{"formula": "monoclinic hafnium oxide", "sg": "P21/c, #14", "case": "Ag_Hf center, charge state -2, total spin 1/2, approximate point group C1", "xc": "DD-PBE0 on HSE06 geometries", "total silver spin population [electrons]": 0.53, "total hafnium spin population [electrons]": 0.01, "total oxygen spin population [electrons]": 0.46}
{"formula": "zinc-blende Si0.5Ge0.5", "case": "Ag_Si center, ordered alloy, -2 charge state, spin-1/2, near-C1 symmetry", "xc": "PBEsol on HSE06 geometries", "total silver spin population [electrons]": 0.13, "total germanium spin population [electrons]": 0.54, "total silicon spin population [electrons]": 0.33}
{"formula": "β-silicon nitride", "case": "Ag_Si center, -1 charge state, spin-1, near-Cs symmetry", "xc": "HSE06 hybrid DFT", "total silver spin population [electrons]": 0.63, "total nitrogen spin population [electrons]": 1.31, "total silicon spin population [electrons]": 0.06}
{"formula": "rutile germanium dioxide", "sg": "P42/mnm, #136", "case": "Ag_Ge center, charge 0, spin 1/2, about D2h symmetry", "xc": "HSE06 hybrid DFT", "total silver spin population [electrons]": 0.41, "total germanium spin population [electrons]": 0.01, "total oxygen spin population [electrons]": 0.58}